{"compound": "α-Al2O3 (0001) (hydroxylated, bridging OH: 15.3 nm⁻²)", "system": "intact adsorbed SiH2I2, adsorption density 0.73 nm⁻²", "method": "r2SCAN on r2SCAN+rVV10 geometries", "ΔVL on adsorption with respect to the adsorbate-free substrate [eV]": 1.47}
{"compound": "dehydrated a-SiO2 (strained, exposed Si sites, 1.4 free OH nm⁻²)", "system": "reacted trisilylamine (split into H6NSi2 (on Si) and SiH3 (on O)), adsorption density 0.69 nm⁻²", "method": "r2SCAN on r2SCAN+rVV10 geometries", "remark": "one small patch, and a learned potential made the glass; the surface is metastable, as it has a lower form; other products may be lower", "ΔVL on adsorption with respect to the adsorbate-free substrate [eV]": -0.19}
{"compound": "Si(100)-(2×1), with one OH and one H on each dimer, and every OH on the same side of the row", "system": "adsorbed product of the step O-H* + HfCl4 → O-HfCl3* + HCl, coverage 0.85 per nm²", "method": "r2SCAN on r2SCAN+rVV10 geometries", "remark": "the product may have lower forms", "ΔVL on adsorption with respect to the adsorbate-free substrate [eV]": 1.01}
{"compound": "amorphous HfO2 with 6.7 F atoms/nm²", "system": "reacted MoO2Cl2 (split into ClMoO2 (on Hf and O) and Cl (on Hf)), adsorption density 0.84 nm⁻²", "method": "r2SCAN on r2SCAN+rVV10 geometries", "remark": "one small patch, and a learned potential made the glass; the surface is metastable, as it has a lower form; other products may be lower", "ΔVL on adsorption with respect to the adsorbate-free substrate [eV]": 0.33}
{"compound": "AlN(10-10) (clean surface)", "system": "intact adsorbed MeOH, adsorption density 1.08 nm⁻²", "method": "r2SCAN on r2SCAN+rVV10 geometries", "remark": "at best metastable, as a reacted form is lower", "ΔVL on adsorption with respect to the adsorbate-free substrate [eV]": -1.00}